First-principles data

| Crystal | Symmetry | Theory | Result |
|---|---|---|---|
| orthorhombic CsPd₂AuS₄ | Cmmm, no. 65 | r2SCAN+rVV10 | formation energy -0.55 eV atom⁻¹ |
| tetragonal Ca₂NiN₂ | I4/mmm, no. 139 | DFT-r2SCAN | highest magnetic moment on any atom 1.09 μ_B; J_s 0.00 T; energy advantage of parallel spin alignment over the best alternative arrangement -61 meV per magnetic atom |